Computed values

Compound	Space group	Case	Method	Remark	Work function [eV]
PdNb2Te6	-	sheet	r2SCAN meta-GGA	-	4.8
MgSr8Ba2	C2/m, no. 12	(110)-oriented surface, 6.1 Å thick layer	HSE06 hybrid DFT	-	2.4
Al4AuPd	P4/mmm, no. 123	(101)-oriented surface, 6.9 Å thick layer	r2SCAN meta-GGA	-	4.3
Zn6Au3Ca2	P-62m, no. 189	(10-10)-oriented surface, 19.8 Å thick layer	r2SCAN meta-GGA	-	3.7
CoScBN	P4/nmm, no. 129	(100)-oriented surface, 6.6 Å thick layer	DFT-LDA	-	4.3
Al2IrSc	Cmcm, no. 63	(001)-oriented surface, 10.5 Å thick layer	HSE06 hybrid DFT	doubtful	4.0
InCu2Si	P21/m, no. 11	(001)-oriented surface, 12.5 Å thick layer	r2SCAN meta-GGA	-	3.9
Mg2CuAl	-	(0001) film, about 13 Å thick (on the ordered crystal's own axes), with Zn for the outermost Mg	r2SCAN meta-GGA	-	4.0
Co3Fe2	-	slab cut parallel to the (0001) plane, slab thickness ca. 10 Å, Miller indices {111} referred to the underlying cubic lattice	HSE06 hybrid DFT	not the ground state; doubtful	4.8
SnNbTiHf	-	slab cut parallel to the (110) plane, thickness ≈ 12 Å, In substituted for the outermost Sn	rev-vdW-DF2	-	4.7
Ba2CuO4	I4/mmm	(001) surface, 12.8 Å film	r2SCAN meta-GGA	-	3.2
Ga2Fe3	R-3m, no. 166	(10-11)-oriented surface, 6.7 Å thick layer	r2SCAN meta-GGA	-	4.4
Sc2Cu2Sn	P4/mbm	(100) surface, 7.1 Å film	r2SCAN meta-GGA	-	3.5
CuZrHfSi4	Cmcm, no. 63	(001)-oriented surface, 9.1 Å thick layer	HISS	-	4.5
AlAuNiZr	-	slab cut parallel to the (10-10) plane, around 11 Å in thickness	DFT (PBEsol)	-	3.9
In2ZnLaMg	I-4m2, no. 119	(100)-oriented surface, 6.7 Å thick layer	r2SCAN meta-GGA	-	3.7